{"compound": "gaseous InCl2Br", "system": "name: bromodichloroindium", "method": "binary-encounter-Bethe (BEB) theory on G0W0 levels//ωB97X-D3(BJ)", "remark": "not checked against measurements", "100 eV total electron ionisation (EI) cross-section [Å²]": 13.9, "200 eV total electron ionisation (EI) cross-section [Å²]": 11.0, "500 eV total electron ionisation (EI) cross-section [Å²]": 6.45, "1000 eV total electron ionisation (EI) cross-section [Å²]": 3.93}
{"compound": "gaseous SiCl3(NSi2H6)", "system": "name: trichloro(disilylamino)silane", "method": "binary-encounter-Bethe (BEB) theory on G0W0 levels//ωB97X-D3(BJ)", "remark": "not checked against measurements", "100 eV total electron ionisation (EI) cross-section [Å²]": 21.8, "200 eV total electron ionisation (EI) cross-section [Å²]": 16.6, "500 eV total electron ionisation (EI) cross-section [Å²]": 9.42, "1000 eV total electron ionisation (EI) cross-section [Å²]": 5.62}
{"compound": "gaseous Pd(O2CH)2", "system": "name: bis(formato)palladium", "method": "binary-encounter-Bethe (BEB) theory on G0W0 levels//ωB97X-D3(BJ)", "remark": "not checked against measurements", "100 eV total electron ionisation (EI) cross-section [Å²]": 15.8, "200 eV total electron ionisation (EI) cross-section [Å²]": 13.6, "500 eV total electron ionisation (EI) cross-section [Å²]": 8.54, "1000 eV total electron ionisation (EI) cross-section [Å²]": 5.33}
{"compound": "gaseous CrO2HEt", "system": "name: ethylhydridodioxochromium", "method": "binary-encounter-Bethe (BEB) theory on G0W0 levels//ωB97X-D3(BJ)", "remark": "not checked against measurements", "100 eV total electron ionisation (EI) cross-section [Å²]": 12.6, "200 eV total electron ionisation (EI) cross-section [Å²]": 10.7, "500 eV total electron ionisation (EI) cross-section [Å²]": 6.59, "1000 eV total electron ionisation (EI) cross-section [Å²]": 4.09}